When SiH$_{3}$N(CH$_{3}$)$_{2}$ + SiH$_{4}$ → Si$_{2}$H$_{6}$ + HN(CH$_{3}$)$_{2}$ (silylation, gas phase) is calculated with ωB97M-V//ωB97X-D3(BJ), the Eckart tunneling factor at the highest transition state (100 °C) is 1, the Eckart tunneling factor at the highest transition state (200 °C) is 1, the Eckart tunneling factor at the highest transition state (300 °C) is 1 and the Eckart tunneling factor at the highest transition state (400 °C) is 1. When Sc at the Si position in beta-Si$_{3}$N$_{4}$ (total magnetic moment 1 μB for q = 0 and 0 μB for q = -1) is calculated with DD-r2SCAN (remark: such values missed their lab check), the relaxation energy (charge 0, from the geometry of charge -1) is 0.79 eV, the Huang Rhys factor (charge 0, from the geometry of charge -1) is 11, the effective phonon energy (charge 0, along the 0/-1 configuration coordinate) is 61 meV, the relaxation energy (charge -1, from the geometry of charge 0) is 0.94 eV, the Huang Rhys factor (charge -1, from the geometry of charge 0) is 12 and the effective phonon energy (charge -1, along the 0/-1 configuration coordinate) is 70 meV.